First-principles data

When SrZn2F6 in P-31m, #162 is calculated with DFT-HSE06, the unit-cell parameter a is 5.349 angstrom, the unit-cell parameter c is 5.219 angstrom, the mass density is 4.268 g/cm³, the average distance from each atom to its closest neighbor is 2.086 angstrom and the shortest interatomic distance is 2.040 angstrom.

When Ba6Se4S in C2/m is calculated with DFT-HSE06 (remark: doubtful: it includes the strain energy of another functional's geometry), the ΔE_mix vs. C2/m Ba6S5 and C2/m Ba6Se5 is 2.719 meV atom⁻¹.

We ran DFT-HSE06 on Sc4CSe3 in Cmmm and found that its electronic DOS in a window of about ±0.4 eV centered on the Fermi energy is 0.274 states/eV per atom.

When the Zn_Al defect in Al2C in P63/mmc, #194 (site fraction 1/36) is calculated with optB88-vdW, the electronic DOS in a window of about ±0.4 eV centered on the Fermi energy is 0.079 states/eV per atom.